Simulation summary

LiAg2Cl2Br (space group P3m1), under biaxial strain of +3% in the (0001) plane by DFT-PBE => average electron effective mass 0.31 mₑ
Cd3SeTe2 (space group Cm), ε_[001] = -0.5%, uniaxial by DFT-PBEsol (remark: doubtful: the differences between the cells may be largely numerical noise or rounding) => average electron effective mass 0.05 mₑ
WSSe, 2D sheet by DFT (LDA) => average electron effective mass 0.41 mₑ
double perovskite Ba2MgTeO6 by RPBE => average electron effective mass 0.36 mₑ
TiHfSr2O6 (space group P4/mmm) by DFT-PBEsol => average electron effective mass 0.65 mₑ
AgLiF2 (space group Cm), ε_[100] = -0.8%, uniaxial by DFT-PBEsol (remark: doubtful: the differences between the cells may be largely numerical noise or rounding) => average electron effective mass 0.76 mₑ
LiAuClI (space group Pmm2) by DFT (LDA) => average electron effective mass 0.24 mₑ
Zr2SrBaO6 (space group Amm2), under biaxial strain of +1.6% in the (100) plane by DFT-PBE => average electron effective mass 0.66 mₑ
MgBa2Te3 (space group P-6) by DFT-PBE => average electron effective mass 0.33 mₑ
Zn3SeTe2 (space group P3m1) by vdW-DF-cx => average electron effective mass 0.10 mₑ
Sn2Zn4SiGeO12 (space group R3) by DFT-PBE => average electron effective mass 0.21 mₑ
HfF2I2 (space group Cmmm), at a pressure of 0.5 GPa by PBE+D3(BJ) (remark: doubtful) => average electron effective mass 1.14 mₑ
NbTaY2O8 (space group C2), ε = +1.5% along [001], all other strain components zero by DFT-PBEsol => average electron effective mass 3.31 mₑ
Pb2SeTe (space group Pmn21) by DFT (LDA) => average electron effective mass 0.13 mₑ
W2CaBaO8 (space group I-4), at a pressure of 5 GPa by SCAN => average electron effective mass 2.12 mₑ
Hf3TiS8 (space group P2/m) by DFT-PBE (remark: doubtful) => average electron effective mass 0.59 mₑ
low cristobalite (SiO2), ε_[110] = +1%, uniaxial by DFT-PBEsol => average electron effective mass 0.54 mₑ [measured: SiO2 (amorphous): electron mass = 0.5 m_e (film, tunnelling effective mass, thermally grown thin oxide, Fowler-Nordheim tunnelling)]
Pb2ZrTiO6 (space group Pmm2) by DFT (LDA) (remark: doubtful) => average electron effective mass 0.86 mₑ
In3Ga3Al2N8 (space group P3m1) by DFT-PBE => average electron effective mass 0.11 mₑ
Au2O3 (space group Fdd2), ε = +2.4% along [001], all other strain components zero by DFT-PBEsol => average electron effective mass 0.94 mₑ
GeSiO4 (space group P21) by DFT (r2SCAN) => average electron effective mass 0.57 mₑ
Ti2PbBaO6 (space group Pmm2) by DFT-PBE (remark: doubtful) => average electron effective mass 0.70 mₑ
MoHfNa2O6 (space group R3), ε_[1-100] = +1.5%, uniaxial by DFT-PBEsol (remark: doubtful) => average electron effective mass 0.51 mₑ
Na2ZnSiO4 (space group C2221) by DFT (r2SCAN) => average electron effective mass 0.43 mₑ
Sb2AlAs3 (space group P3m1) by RPBE (remark: doubtful: it relaxed to a cell whose proportions differ from the given one's by over 8%) => average electron effective mass 0.16 mₑ
ReW2NbSe8 (space group Pmm2) by DFT-PBE => average electron effective mass 0.63 mₑ
Si2GeN4 (space group P21/m) by DFT-PBE (remark: doubtful) => average electron effective mass 0.45 mₑ
PbSeO3, sheet, -0.75% biaxial strain in its plane by DFT-PBEsol => average electron effective mass 1.11 mₑ
orthorhombic NaBF4, [010], [001] shear strain component = +1.2% by DFT (LDA) => average electron effective mass 0.61 mₑ
B2 NaCl by DFT (LDA) => average electron effective mass 0.35 mₑ
AlBN2 (space group Amm2), at a pressure of 1 GPa by rVV10 => average electron effective mass 0.45 mₑ
Sn2LaKO6 (space group P4/mmm), ε_[001] = -2%, uniaxial by PBE+D3 => average electron effective mass 0.20 mₑ